First-principles data

β-B2O3 (space group Cmc21), O vacancy, site 4a at 0 0.25 0.93, in the growth that favours it most | r²SCAN with HSE06 band edges (remark: further charges may be stable) | formation energy with Fermi level in mid gap: 2.14 eV
Sb2TeSe2 (space group R3m), Se on Sb's site, site 3a at 0 0 0, in the growth that favours it most | r²SCAN+rVV10 with HSE06 band edges | formation energy with Fermi level at valence band top (charge +1): 1.04 eV | formation energy with Fermi level at valence band top (charge 0): 1.15 eV | formation energy with Fermi level at valence band top (charge -1): 1.42 eV